Simulation summary

Compound  System  Functional  Remark  Removal energy of the most easily removed site found, with surface species providing any ligands [eV]
Ge(100)-(2×1), with one H on each dimer atom, after adsorbing 0.8 HF per nm²  removal of one surface atom as GeH2(g), 1.28 nm² cell  HSE06//r2SCAN+rVV10  not checked against measurements; a rebuilt layer, which a real surface needn't reach; an upper bound  3.69
initially bare 4H-SiC(11-20) after adsorption of 18.6 F per nm²  removal of one surface atom as SiF4(g), lateral cell area of 1.07 nm²  RPBE//r2SCAN+rVV10  not checked against measurements; a rebuilt layer, which a real surface needn't reach; an upper bound  0.07